DFT results

a-Ti0.62(Si,Ge)0.38/Si0.5Ge0.5 contact sample #2 with Si-site As (plane 2, site #3, neighbors 1 × Ti, 2 × Ge, 2 × Si); HSE06 + spin-orbit coupling; E_seg relative to the bulk -0.99 eV; electron barrier height shift -0.100 eV
boron impurity occupying silicon site 3 in plane 5, surrounded by 4 Si, at an amorphous Ti0.50Si0.50 contact on silicon (sample 6); HSE06 + spin-orbit coupling; E_seg relative to the bulk -0.57 eV; electron barrier height shift 1.12 eV
Se-doped a-Ti0.50(Si,Ge)0.50/Si0.5Ge0.5 contact (wide sample 6, dopant on Si site 1 in plane 1, coordination: 1 Ge + 3 Si); HSE06 + spin-orbit coupling; E_seg relative to the bulk -1.79 eV; electron barrier height shift -0.300 eV
gallium impurity occupying silicon site 4 in plane 3, surrounded by 4 Si, at an amorphous Ti0.33Si0.67 contact on silicon (sample 2); r2SCAN (VASP, relaxed); E_seg relative to the bulk -0.62 eV; electron barrier height shift 0.500 eV; volume expansion caused by the dopant -2.25 Å3
substitutional P on Ge site 3 of plane 3, with 3 Ge and 1 Si nearest neighbors, in sample 3 of an amorphous Ti0.33(Si,Ge)0.67 contact to Si0.5Ge0.5; r2SCAN (VASP, unrelaxed, k points: 4); E_seg relative to the bulk -0.26 eV; electron barrier height shift -0.720 eV
As for Si in plane 4 (site 1, with 4 Si as neighbours) at a contact of amorphous Ti0.33Si0.67 on Si, sample 3; r2SCAN (VASP, unrelaxed, k points: 8); E_seg relative to the bulk -0.36 eV; electron barrier height shift -0.848 eV
Al for Si in plane 2 (site 3, with 2 Ge and 2 Si as neighbours) at a contact of amorphous Ti0.50(Si,Ge)0.50 on Si0.5Ge0.5, wide sample 6; HSE06 + spin-orbit coupling; E_seg relative to the bulk -0.46 eV; electron barrier height shift 0.222 eV
P in a void on the film side of the a-Ti0.50Si0.50/Si interface (sample 6, site 3, coordinated by 1 Ti and 4 Si); r2SCAN (VASP, unrelaxed, k points: 4); E_seg relative to the bulk 2.07 eV; electron barrier height shift -0.014 eV